Calculated properties

Ta₃Ga₂N (space group No. 213) was studied in HSE03, where its average DOS within approximately ±0.4 eV of the Fermi level equals 0.340 states/eV per atom.

Pt_Ni (next to 6 Fe, 4 Mn and 4 Ni) in MnFe₃Ni₂ (space group No. 99) (25% Pt doping) was studied in DFT-HSE06, where its average DOS within approximately ±0.4 eV of the Fermi level equals 0.356 states/eV per atom, its electron spin polarization in an energy window around EF equals -36.29 %, its total magnetization of the cell equals 29.29 Bohr magnetons and its maximum site-projected spin moment equals 3.797 Bohr magnetons.

Within DFT (LDA), GeSi₃C (space group No. 166) is found to have an average DOS within approximately ±0.4 eV of the Fermi level of 0.081 states/eV per atom.

Neutral Vac_N (next to 1 Al and 3 Ga) in GaAl₂N₂P (space group No. 156) (24-atom supercell) was studied in r²SCAN-L, where its average DOS within approximately ±0.4 eV of the Fermi level equals 0.162 states/eV per atom.

Within DFT-r2SCAN, neutral Vac_Pd in Rh₂PdSb (space group No. 139) (32-atom supercell) is found to have an average DOS within approximately ±0.4 eV of the Fermi level of 0.837 states/eV per atom.

Pt₂Cu (space group No. 141) was studied in optB86b-vdW (remark: doubtful), where its average DOS within approximately ±0.4 eV of the Fermi level equals 0.425 states/eV per atom.

Within OFR2, Hf₄InN₃ (space group No. 194) is found to have an average DOS within approximately ±0.4 eV of the Fermi level of 0.243 states/eV per atom.

Within optB88-vdW, Ag_Pd in SrPdAs (space group No. 194) (1/8 substitution) (remark: doubtful) is found to have an average DOS within approximately ±0.4 eV of the Fermi level of 0.603 states/eV per atom.

Within SG4, Ta₅TiIn₂ (space group No. 139) is found to have an average DOS within approximately ±0.4 eV of the Fermi level of 0.750 states/eV per atom and an energy relative to the composition-weighted average of Ti₃In and Ta₃In in their P4/mmm forms of 53.37 meV per atom.

Li substituting for Ti in L12 TiPd3 (space group Pm-3m) (1 in 8) was studied in OFR2 (remark: doubtful: the average over energy may be far from the value at the Fermi level itself, and can even change the other way), where its average DOS within approximately ±0.4 eV of the Fermi level equals 0.428 states/eV per atom.

Within rVV10, Mo₃VS₆Se₂ (space group No. 187) (remark: doubtful: the moment doesn't fit the electron count, so bands are partly filled on this k-mesh) is found to have an average DOS within approximately ±0.4 eV of the Fermi level of 0.127 states/eV per atom, an electron spin polarization in an energy window around EF of -10.36 % and a maximum site-projected spin moment of 0.882 Bohr magnetons.

Sr₈ZnBi₅ (space group No. 82) was studied in DFT-HSE06, where its average DOS within approximately ±0.4 eV of the Fermi level equals 0.349 states/eV per atom.